DFT results

Calculations on a neutral Ru-on-Cr antisite defect (Ru_Cr) in Cr1 Ru3 [Imm2] (Cr-rich environment, 36 atoms per supercell) with PBEsol yield an E_f of -0.12 eV. With r²SCAN, we obtain for a neutral Nb vacancy (V_Nb) (site 2 of 3) in C2 Nb5 [P1̄] (C-rich environment, 28 atoms per supercell) an E_f of 3.27 eV. Calculations on a neutral S vacancy (Vac_S) (next to 1 Hf and 2 V) in Hf2 S8 Sn1 V1 [P2/m] (relative to the pure elements, supercell of 36 atoms) with r²SCAN (remark: doubtful: it includes the strain energy of another functional's geometry) yield an E_f of 0.81 eV. With PBEsol, we obtain for a neutral Sr interstitial (Srᵢ) in Au2 Ba5 Sr2 [P3̄m1] (relative to the pure elements, supercell of 36 atoms) (remark: doubtful: the cell, or its vacuum, may be too small for this result) an E_f of 0.98 eV. Calculations on a neutral Se-on-Ag antisite defect (Se_Ag) in a sheet of Ag1 O3 Se1 (relative to the pure elements, supercell of 20 atoms) with TM (remark: doubtful: it includes the strain energy of another functional's geometry) yield an E_f of -2.01 eV. Calculations on a neutral Si vacancy (site 3 of 3) in Ge2Si3 [I-4m2] (30-atom cell, Ge-rich) with PET-MAD-S 1.6 (machine-learned potential) yield an E_f of 3.37 eV. With HSE06, we obtain for a neutral Rh vacancy (V_Rh) (site 2 of 2) in ordered W₀.₅Mo₀.₅Rh [Pmm2] (relative to the pure elements, supercell of 32 atoms) (remark: doubtful: it includes the strain energy of another functional's geometry) an E_f of 3.89 eV. Calculations on a neutral In-on-As antisite defect (In_As) (site 2 of 4) in As4 Ga4 In1 Sb1 [Cm] (relative to the pure elements, supercell of 30 atoms) with r²SCAN yield an E_f of 2.45 eV. With r2SCAN+D3(BJ), we obtain for a neutral Li vacancy (V_Li) in Li1 Lu1 S2 [R3̄m] (relative to the pure elements, supercell of 28 atoms) an E_f of 3.87 eV. Calculations on a neutral H interstitial in Ba2CoGe2O7 [P-421m] (24-atom cell, from the pure elements) with HSE06 (remark: doubtful: it includes the strain energy of another functional's geometry) yield an E_f of 2.02 eV. Calculations on a neutral Lu vacancy (V_Lu) in Lu₂Ge₂O₇ (lutetium pyrogermanate) [C2/m] (relative to the pure elements, supercell of 33 atoms) with HSE06 (remark: doubtful: it includes the strain energy of another functional's geometry) yield an E_f of 16.53 eV. Calculations on a neutral N vacancy (V_N) in N4 Ta1 Ti4 [I4/m] (relative to the pure elements, supercell of 36 atoms) with r²SCAN yield an E_f of 3.65 eV. Calculations on a neutral Br-on-Cl antisite defect (Br_Cl) in Br2 Cl1 In1 [C2] (relative to the pure elements, supercell of 32 atoms) with rVV10 yield an E_f of 0.26 eV. With PET-MAD-S 1.6+D3(BJ) (machine-learned potential), we obtain for a neutral Sc vacancy (V_Sc) (site 1 of 4) in Al1 In1 N6 Sc4 [Pm] (relative to the pure elements, supercell of 24 atoms) an E_f of 9.98 eV. With HSE06, we obtain for a neutral La vacancy (V_La) in Ge1 La1 P1 Pd1 [P4/nmm] (relative to the pure elements, supercell of 32 atoms) (remark: doubtful: it includes the strain energy of another functional's geometry) an E_f of 5.60 eV. With r²SCAN, we obtain for a neutral Ga vacancy (next to 1 N) in Ga5AlN3P3 [Cm] (36-atom cell, from the pure elements) an E_f of 3.58 eV. With PBEsol, we obtain for a neutral Rb vacancy (V_Rb) in N2 Rb2 Te1 [C2/c] (relative to the pure elements, supercell of 30 atoms) an E_f of 2.70 eV. Calculations on a neutral O interstitial defect (Oᵢ) in ordered PbSe₀.₂₅Te₀.₇₅ [Pmmm] (relative to the pure elements, supercell of 32 atoms) with r2SCAN+rVV10 (remark: doubtful: it includes the strain energy of another functional's geometry) yield an E_f of -0.85 eV. Calculations on a neutral O vacancy (V_O) in Ba1 Fe1 I1 O6 [P312] (relative to the pure elements, supercell of 27 atoms) with r²SCAN (remark: not the ground state) yield an E_f of 1.97 eV. With GAM, we obtain for a neutral In interstitial in Ca2InBi5 [I4/mmm] (32-atom cell, from the pure elements) (remark: doubtful: it includes the strain energy of another functional's geometry) an E_f of 3.34 eV. Calculations on a neutral Ge vacancy (V_Ge) in Ge1 Nb1 Sc1 [I4/mmm] (relative to the pure elements, supercell of 30 atoms) with PBEsol yield an E_f of 3.44 eV. With r2SCAN+rVV10, we obtain for a neutral Br vacancy (V_Br) (site 1 of 4) in TcBr₃ (technetium tribromide) [Pmmn] (Br-rich environment, 32 atoms per supercell) an E_f of 2.81 eV. Calculations on a neutral Y-on-Te antisite defect (Y_Te) (next to 4 Sr and 2 Y) in Sr4 Te5 Y1 [I4/m] (relative to the pure elements, supercell of 30 atoms) with MS-B86bl (remark: doubtful: it includes the strain energy of another functional's geometry) yield an E_f of 7.67 eV. With r2SCAN+SOC, we obtain for a neutral Ru-on-Mg antisite (site 2 of 3) in Mg3Ru [I4/mmm] (32-atom cell, Ru-rich) (remark: doubtful: it includes the strain energy of another functional's geometry) an E_f of 0.99 eV.